Computed values

Q: What does r2SCAN+rVV10 give for atomic H adsorbed on amorphous SiO2 with 4.1 F per nm² (coverage 0.69 per nm²) (remark: distant slab atoms move, so it may depend on the cell's size; one small patch, and a learned potential made the glass; the surface is metastable, as it has a lower form; a bond of the surface opens)?
A: The surface preparation energy (distortion to the adsorption geometry) is 6.43 eV, the interaction energy (E_int) of the distorted fragments, adsorbate and surface is -6.68 eV, the nonlocal vdW term of the adsorption energy is -0.01 eV, the adsorption-induced change in zero-point energy is 0.30 eV and the harmonic wavenumber of the highest-frequency adsorbate mode is 3728 cm^-1.

Task: estimate the r2SCAN+rVV10 result for BF3 adsorbed on bare anatase TiO2(101) (coverage 0.86 per nm², intact).
Answer: surface preparation energy (distortion to the adsorption geometry) 0.56 eV, adsorbate deformation energy 1.99 eV, interaction energy (E_int) of the distorted fragments, adsorbate and surface -3.71 eV, nonlocal vdW term of the adsorption energy -0.20 eV, adsorption-induced change in zero-point energy 0.02 eV and harmonic wavenumber of the highest-frequency adsorbate mode 1295 cm^-1

Q: What does r2SCAN+rVV10 give for SiF4 adsorbed on freestanding monolayer h-BN (coverage 0.74 per nm², intact)?
A: The surface preparation energy (distortion to the adsorption geometry) is 0.00 eV, the adsorbate deformation energy is 0.00 eV, the interaction energy (E_int) of the distorted fragments, adsorbate and surface is -0.26 eV, the nonlocal vdW term of the adsorption energy is -0.16 eV, the adsorption-induced change in zero-point energy is 0.01 eV and the harmonic wavenumber of the highest-frequency adsorbate mode is 1021 cm^-1.

Task: estimate the r2SCAN+rVV10 result for CHF3 adsorbed on Si(100)-(2×1), with one Cl on each dimer atom (coverage 0.85 per nm², intact).
Answer: surface preparation energy (distortion to the adsorption geometry) 0.00 eV, adsorbate deformation energy 0.00 eV, interaction energy (E_int) of the distorted fragments, adsorbate and surface -0.20 eV, nonlocal vdW term of the adsorption energy -0.12 eV, adsorption-induced change in zero-point energy 0.01 eV and harmonic wavenumber of the highest-frequency adsorbate mode 3114 cm^-1

Task: estimate the r2SCAN+rVV10 result for HfCl4 adsorbed on the clean m-ZrO2(001) surface (coverage 0.93 per nm², intact) (remark: partly dissociated, with a bond stretched by over 18%; the surface is metastable, as it has a lower form; a bond of the surface opens).
Answer: surface preparation energy (distortion to the adsorption geometry) 2.56 eV, adsorbate deformation energy 3.16 eV, interaction energy (E_int) of the distorted fragments, adsorbate and surface -10.01 eV, nonlocal vdW term of the adsorption energy -0.65 eV, adsorption-induced change in zero-point energy 0.04 eV and harmonic wavenumber of the highest-frequency adsorbate mode 373 cm^-1

Task: estimate the r2SCAN+rVV10 result for WOCl4 adsorbed on a β-Si3N4(0001) surface terminated with 6.0 NH2 nm⁻² and 6.0 NH nm⁻² (coverage 0.67 per nm², intact) (remark: the gap nearly closes, so it's sensitive to the cell and method).
Answer: surface preparation energy (distortion to the adsorption geometry) 0.60 eV, adsorbate deformation energy 1.31 eV, interaction energy (E_int) of the distorted fragments, adsorbate and surface -3.18 eV, nonlocal vdW term of the adsorption energy -0.48 eV, adsorption-induced change in zero-point energy 0.01 eV and harmonic wavenumber of the highest-frequency adsorbate mode 994 cm^-1

Task: estimate the r2SCAN+rVV10 result for HfBr4 on Ru(0001)-(1×1)-H with H in fcc hollow sites (coverage 0.99 per nm², intact).
Answer: surface preparation energy (distortion to the adsorption geometry) 0.00 eV, adsorbate deformation energy 0.00 eV, interaction energy (E_int) of the distorted fragments, adsorbate and surface -0.58 eV, nonlocal vdW term of the adsorption energy -0.47 eV, adsorption-induced change in zero-point energy 0.01 eV and harmonic wavenumber of the highest-frequency adsorbate mode 277 cm^-1

Q: What does r2SCAN+rVV10 give for NEt3 adsorbed on hydroxylated monoclinic HfO2(-111), with 2.3 terminal OH and 2.3 bridging OH per nm² (coverage 0.76 per nm², intact)?
A: The surface preparation energy (distortion to the adsorption geometry) is 0.32 eV, the adsorbate deformation energy is 0.34 eV, the interaction energy (E_int) of the distorted fragments, adsorbate and surface is -1.82 eV and the nonlocal vdW term of the adsorption energy is -0.59 eV.